C2CsInO6 (R-3)
functional: r2SCAN meta-GGA
conduction-band effective mass: 0.89 m0

Cl3LiV (C2/m)
functional: r2SCAN+U
conduction-band effective mass: 4.80 m0

GeHgO6W (P312)
functional: r2SCAN meta-GGA
conduction-band effective mass: 0.63 m0

Li2Ni5O10 (C2/m)
functional: r2SCAN+U
conduction-band effective mass: 2.40 m0